Within LAK on r2SCAN geometries, a Ga atom (bonded to 4 O; 2.61 Å from the defect) at an O vacancy (charge 0; the missing O was bonded to 2 Ga and 1 Zn; nearest metals Zn at 1.4 Å, Ga at 1.6 Å, Ga at 2.6 Å, Ga at 3.2 Å and Zn at 3.5 Å) in amorphous InGaZnO4 (cooled at 3 K/ps) (remark: such values missed their lab check; a learned potential made the glass) is found to have a NQCC C_Q for Ga-71 of 25.0 MHz.